Calculated properties

Formula & Case & Method & Remark & ε(0/-1) − E_VBM, In₀.₅Ga₀.₅As [eV] \\
\hline
In monovacancy near the interface of Al₂O₃-capped, As-terminated In₀.₅Ga₀.₅As(001) & depth 8.4 Å in In₀.₅Ga₀.₅As from interface 2, the lower (001) In₀.₅Ga₀.₅As face, As-terminated, in contact with Al₂O₃, bonded to 4 As & TASK & one site in one model; one charge is only metastable; the defect moves or rebonds away from this site; a broken-symmetry spin state; the same calculation in HSE06 missed its lab check & -0.22 \\